| formula | space group | case | theory | remark | result |
|---|---|---|---|---|---|
| amorphous In-Ga-Zn oxide (In:Ga:Zn = 1:1:4) | - | O atom (bonded to 1 In, 1 Ga and 2 Zn; 3.67 Å from the defect) at interstitial H (charge -1; as a hydroxyl; nearest metals Ga at 2.4 Å, Ga at 2.6 Å, Ga at 2.6 Å, Zn at 2.7 Å and Zn at 2.8 Å) | r2SCAN meta-GGA | such values missed their lab check; a learned potential made the glass; it may ionize in a larger cell; metals trap two of the electrons, and in HSE06 such forms are almost never as stable as charge +1; includes a lasting rearrangement of the glass | C_Q (e²qQ/h) of ¹⁷O 1.76 MHz; quadrupolar asymmetry parameter η_Q 0.61 |
| Si3Ge:Ga (P-4m2, [Ga] = 2.5×10²⁰ cm⁻³, 0.694% of Si sites) | - | ordered alloy, periodic array of neutral dopants, site beside 2 Si and 2 Ge, at the undoped r2SCAN lattice, site symmetry mm2, no spin-orbit coupling | TASK on r2SCAN geometries | not checked against measurements; another form is close in energy, and other methods may prefer it | energy of the VBM above the Fermi level for the undoped host at the same hole concentration, assuming rigid bands 0.164 eV; Fermi-level DOS of the undoped crystal in the rigid-band approximation (RBA) at the same hole density p 2.6e+21 per eV per cm³ |
| monoclinic HfO2 | No. 14 | indium-copper pair (In_Hf–Cu_i), charge -1, spin 1/2, about C1 symmetry, nucleus: Hf with 7 O at 2.07 to 2.28 Å and 1 Cu at 2.69 Å, 2.69 Å from the atom with the most spin | HSE06 hybrid DFT | this charge is never the stable one | Voronoi spin population of the atom 0.098 electrons; l = 0 projected spin population in the atom's PAW sphere 0.001 electrons; p-projected spin magnetization within the atom's PAW sphere 0.002 electrons; N_d↑ − N_d↓ in the atom's PAW sphere 0.083 electrons |
| H-terminated Ge(110) | - | neutral Bi atom on Ge's site, 1.36 nm² cell | rev-vdW-DF2//r2SCAN+rVV10 | r2SCAN+rVV10 missed its lab check | ΔE_seg from layer 6 to the surface layer, negative when the atom prefers the surface layer -0.22 eV; segregation energy from the sixth atomic layer to the second atomic layer, negative if favourable -0.11 eV; subsurface segregation energy from layer 6 to layer 3, negative if favored -0.01 eV; E(layer 4) − E(layer 6) -0.02 eV; segregation energy, sixth atomic layer to topmost atomic layer, H on the receiving site released to the gas as ½ H2 (negative if segregation is favoured) -1.59 eV |
| amorphous InGaZnO4 with 6.9 OH per nm² | - | band of the rock of SiH2 bonded to two O (mixed with the skeletal bend at SiH2 bonded to two O; one mode per cell) at the reacting site after the step O-H* + O-SiH3* → (O)2SiH2* + H2 (earlier: SiH3(NiPr2) binds at O-H and loses NiPr2 as HNiPr2), 1.2 nm² cell | GGA-PBEsol | such values missed their lab check in r2SCAN+rVV10; one small patch, and a learned potential made the glass; the product may have lower forms | harmonic vibrational wavenumber ν̃ 661 cm-1 |
| Pca2₁ Hf0.5Zr0.5O2 with Mg on 3.12% and Ta on 6.25% of the cation sites | - | stress-free, one quasi-random Zr15Hf14Ta2MgO64 cell, single domain, axis 1 the long one and 3 along the polarization as counted from fluorite | r2SCAN+rVV10 | not checked against measurements | elastic stiffness C44 91 GPa; elastic stiffness C55 91 GPa; elastic stiffness C66 129 GPa |
| Al3Ni2 | No. 164 | interstitial nitrogen (N_i), most stable site, N taken from NH3 with release of H2 | r2SCAN+rVV10 on rescaled r2SCAN geometries | not checked against measurements; the lowest interstitial has a host atom off its site, which may take a high barrier to reach; in the undisturbed crystal it would dissolve less, bind to vacancies more strongly and perhaps move faster | energy of solution ΔE_sol (ZPE not included) 1.52 eV; E_sol incl. r2SCAN ZPE 1.09 eV |
| reaction Ir(MeCp)(chd)* → Ir(cyclo[C(CH2)CHCHCHCH])(chd)* + H* on Ir(111) precovered with 5.6 CO per nm² | - | 1.61 nm² cell, chd: 1,3-cyclohexadiene | RPBE//rev-vdW-DF2 | it binds differently on the clean surface | ΔΔE_TS (covered − clean, each vs. gas phase) 0.75 eV |
| a single Cu adatom at an A step (with a square microfacet) of Ti(0001) | - | - | transition-state theory on RPBE with PBEsol's prefactor | the same calculation in r2SCAN+rVV10 missed its lab check on barriers | hopping rate per path for step descent at 25 °C 250 s⁻¹; hopping rate per path for step descent at 100 °C 25000 s⁻¹; hopping rate per path for step descent at 250 °C 4.5e+06 s⁻¹; hopping rate per path for step descent at 400 °C 8.1e+07 s⁻¹ |
| ordered Hf0.5Zr0.5O2 | No. 7 | magnesium-vacancy pair (MgHf–VO), polar orthorhombic phase, Hf and Zr in alternate (001) planes, charge +1, spin 1/2, on the O site with 2 Hf and 1 Zr at a mean 2.11 Å, about C1 symmetry, nucleus: Zr with 7 O at 2.10 to 2.22 Å, 2.15 Å from the atom with the most spin | PBEsol on HSE06 geometries | this charge is never the stable one; the isotropic part is numerically unsure by about 3 MHz; the isotropic part lacks core polarization | a_iso(⁹¹Zr) 9.67 MHz |
| an extra Zn atom in amorphous La2O3 | - | charge +2, mean over cells' lowest sites | r2SCAN meta-GGA | this method missed its lab check; a learned potential made the glass | first-neighbour distance of the Zn atom 1.93 Å |
| hydroxylated α-Al2O3(0001) with a bridging OH density of 15.3 nm⁻² | - | band of the antisymmetric Al-O stretch of OH bonded to two Al (mixed with the bend of OH bonded to two Al; one mode per cell) at the reacting site before the step O-H* + (O)2HfCl2* → (O)3HfCl* + HCl (earlier: HfCl4 binds at O-H and loses Cl as HCl, then the grafted group loses Cl as HCl to another O-H), 1.4 nm² cell | r2SCAN+rVV10 | not checked against measurements; less sure, as it couples to atoms that were held | surface-normal component of the infrared intensity per cell 1.8 km/mol |
| slab model of the monoclinic HfO2 (-111) surface (P21/c, free-standing, 6 cation layers) | - | with 2 H2O taken up on each face, doped with 2 Al for Hf and 1 O vacancy per 44 Å² cell, dopants in the middle layers | one-shot HSE06 on r2SCAN+rVV10 orbitals and geometries | not checked against measurements | ΔE_sol vs. corundum and monoclinic HfO2 1.438 eV per Al |
| hydrogen adatom on carbon-precovered rhodium (211) (5.6 × 10¹⁴ C atoms/cm²) | - | 1.07 nm² cell | rev-vdW-DF2 | the layer rearranges into a lower form than its reference | Bader charge on the adsorbate (net) -0.18 e; ΔWF on adsorption 0.04 eV; largest harmonic frequency of the adsorbed species 1168 cm-1 |
| reaction of H3O⁺(aq) with the ZrO2 model cluster Zr(OH)3-OZr(OH)3 that hydrolyzes the Zr–O bond | - | 4 further explicit waters, etchant at 1 mol/L, hydrolysis | ωB97M-V/SMD//B3LYP-D4 | this method missed its lab check; the metal has fewer neighbors than in many solids, so may react far more easily than its film; the metal may hold too few waters; ωB97M-V's barriers on metals are below measured ones; forms with a further bridge, which can be much lower, were left out | gas-phase electronic contribution to ΔG‡ at 25 °C 98.2 kJ/mol; continuum solvation correction ΔΔG_solv to the free-energy barrier at 25 °C -41.2 kJ/mol; zero-point component ΔE_ZPE of the Gibbs activation energy at 25 °C -3.3 kJ/mol; thermal enthalpy correction to ΔG‡ (excluding ZPE) at 25 °C -2.2 kJ/mol; entropy correction (-TΔS) to the Gibbs activation energy at 25 °C 3.7 kJ/mol |
| WS2 | No. 194 | cleavage fracture on (0001) planes, 2H polytype, cut between atomic planes 3.12 Å apart, with S outermost on both sides | optB88-vdW on rescaled r2SCAN+rVV10 geometries | not checked against measurements | relaxed W_sep (1×1 cell, total for the two surfaces) 0.413 J/m2; unrelaxed work of separation (both surfaces combined) 0.413 J/m2; ideal cleavage strength (rigid separation, estimated at the r2SCAN+rVV10 peak-stress opening) 1.87 GPa |
| alpha-cristobalite SiO2 (101) surface carrying 4.9 × 10¹⁴ single silanols/cm² | - | band of the Si-O stretch of OH bonded to Si (mixed with the motion of the slab's own bonds; the higher in wavenumber of 2 such; 2 modes per cell) at the reacting site after the step O-H* + Mo(NtBu)2(NMe2)2 → O-Mo(NtBu)2(NMe2)* + HNMe2, 1.6 nm² cell | GGA-PBEsol | not checked against measurements; the product may have lower forms; rough, from few k-points | in-plane infrared intensity I_x + I_y per cell 240 km/mol |
| InCp + N2H4 → In(NH2NH) + CpH (gas phase) | - | - | transition-state theory with Eckart tunneling on PW6B95-D3(BJ)//ωB97X-D3(BJ) | the same calculation in ωB97M-V missed its lab check on rates | log10 k at 100 °C (high-pressure limit, k in cm³ molecule⁻¹ s⁻¹) -29.5; log10 k at 200 °C (high-pressure limit, k in cm³ molecule⁻¹ s⁻¹) -26.1; log10 k at 300 °C (high-pressure limit, k in cm³ molecule⁻¹ s⁻¹) -23.9; log10 k at 400 °C (high-pressure limit, k in cm³ molecule⁻¹ s⁻¹) -22.3 |
| MgZnO2:Sn (space group Pmc2₁) with Sn substituting 12.5% of Zn, [Sn_Zn] = 2.6×10²¹ cm⁻³ | - | ordered alloy, periodic array of neutral dopants, at the undoped r2SCAN lattice, no spin-orbit coupling | HSE06 on r2SCAN geometries | not checked against measurements; the host is distorted throughout the cell | VBM shift upon doping, with host-core alignment -0.067 eV; fraction of spectral weight preserved at the valence band edge 75 %; proportion of the VBM wavefunction residing on Sn 0.1 % |
| one H atom on free-standing monolayer h-BN with a four-atom hole (one B and its three neighbours) | - | - | rev-vdW-DF2 on r2SCAN+rVV10 geometries | barely checked against measurements | BE at the most stable site (vs. gas-phase atom, positive if bound) 1.68 eV; E(adsorbed) − E(sheet) − ½E(H2), deepest site 0.74 eV; deepest-site energy referenced to an adatom on the defect-free sheet -1.61 eV |
| amorphous In-Ga oxide (In:Ga = 1:5) | - | O atom (bonded to 1 In and 2 Ga at 1.82 to 2.05 Å), defect-free, quenched sample 5 | r2SCAN meta-GGA | such values missed their lab check; a learned potential made the glass; the sign means little, as η is near 1 | C_Q (e²qQ/h) of ¹⁷O 4.79 MHz; quadrupolar asymmetry parameter η_Q 1 |
| N-covered Ru(10-10) at a coverage of 17.4 N atoms/nm², starting from the clean surface | - | reaction 1/2 N2(g) → N(surface), 0.92 nm² cell | rev-vdW-DF2//r2SCAN+rVV10 | r2SCAN+rVV10 missed its lab check; a rebuilt layer, which a real surface needn't reach; r2SCAN+rVV10's magnetism here may be an artefact | mean energy change of the reaction on going from zero to this coverage -0.13 eV; average reaction energy from 13.1 per nm² to this coverage 0.43 eV |
| 3C-SiC | - | aluminum-boron pair (AlSi–BC), 3C polytype, charge -1, spin 1/2, about C3v symmetry, nucleus: C with 3 Si at 1.85 to 1.86 Å and 1 Al at 1.96 Å, 3.29 Å from the atom with the most spin, mean of 3 alike | r2SCAN on HSE06 geometries | - | Voronoi spin population of the atom 0.037 electrons |
| Si3N4 | P31c | α-Si3N4-type structure, in shear on (0001) along [11-20], other stresses relaxed | r2SCAN meta-GGA | the indices depend on the axes' setting, which may be turned 180° about c from the usual one | interatomic distance of the most elongated Si-N neighbor pair at 17.5% applied shear strain 1.811 Å; interatomic distance of the most elongated Si-N neighbor pair at 21% applied shear strain 1.835 Å; interatomic distance of the most elongated Si-N neighbor pair at 24.5% applied shear strain 1.862 Å; interatomic distance of the most elongated Si-N neighbor pair at 28% applied shear strain 1.902 Å; interatomic distance of the most elongated Si-N neighbor pair at 31.5% applied shear strain 1.962 Å; interatomic distance of the most elongated Si-N neighbor pair at 35% applied shear strain 2.113 Å |